First-principles data

With optB86b-vdW, we obtain for cubic CaF2 [Fm-3m] an E_f of -4.11 eV per atom. Measurements on it find a formation enthalpy of -1215 kJ/mol (fluorite, 298 K).
Calculations on cubic EuB6 [Pm-3m] with LDA yield an E_f of -0.49 eV per atom.
With r²SCAN0, we obtain for hexagonal YCo3B2 [P6/mmm] an E_f of -0.27 eV per atom.
Calculations on tetragonal ThOSe [P4/nmm] with r2SCAN yield an E_f of -3.23 eV per atom.
Calculations on BeSO4 [I-4] with LDA yield an E_f of -2.17 eV per atom. Experiment gives BeSO4 (I-4) a formation enthalpy of -1200.8 kJ/mol (tetragonal, 298 K).
With r²SCAN+rVV10, corrected for spin-orbit coupling, we obtain for orthorhombic Ba2YInTe5 [Cmc2_1] an E_f of -1.56 eV per atom.
Calculations on B2 ScCu [Pm-3m] with PET-MAD (a learned potential that was trained on r²SCAN), at its own relaxed structure and not DFT's yield an E_f of -0.29 eV per atom.
Calculations on hexagonal Pd2Ge [P-62m] (r2SCAN-optimized structure) with RPA yield an E_f of -0.56 eV per atom.
With optB86b-vdW, we obtain for perovskite KCuF3 [I4/mcm] an E_f of -2.23 eV per atom.
With HSE06, we obtain for Ba3Bi2TeO9 [P-3c1] an E_f of -1.91 eV per atom.
Calculations on orthorhombic perovskite NdScO3 with PBEsol yield an E_f of -3.55 eV per atom.
Calculations on Hf2SnC MAX phase with RPBE yield an E_f of -0.70 eV per atom.